gaseous TiH2F2, name: difluorodihydridotitanium by ωB97M-V//ωB97X-D3(BJ) → Ti 3d character of the excess-electron orbital in the relaxed anion 89 %, added-electron orbital character not attributable to occupied free-atom shells (geometry-optimized anion) 7 %, root-mean-square radius of the excess electron's orbital at the optimized anion geometry 1.1 Å
gaseous Ti(vinyl)Cl3, name: trichloro(vinyl)titanium by ωB97M-V//ωB97X-D3(BJ) → Ti 3d character of the excess-electron orbital in the relaxed anion 76 %, Cl 3p character of the excess-electron orbital in the relaxed anion 12 %, C 2p character of the excess-electron orbital in the relaxed anion 6 %, added-electron orbital character not attributable to occupied free-atom shells (geometry-optimized anion) 7 %, root-mean-square radius of the excess electron's orbital at the optimized anion geometry 1.4 Å
gaseous TiF4(SMe2), name: (dimethyl sulfide)tetrafluorotitanium by ωB97M-V//ωB97X-D3(BJ) → Ti 3d character of the excess-electron orbital in the relaxed anion 76 %, F 2p character of the excess-electron orbital in the relaxed anion 13 %, added-electron orbital character not attributable to occupied free-atom shells (geometry-optimized anion) 10 %, root-mean-square radius of the excess electron's orbital at the optimized anion geometry 1.1 Å
gaseous Ti(NH2)2(NMe2)2, name: diamidobis(dimethylamido)titanium by ωB97M-V//ωB97X-D3(BJ) → Ti 3d character of the excess-electron orbital in the relaxed anion 90 %, root-mean-square radius of the excess electron's orbital at the optimized anion geometry 1.1 Å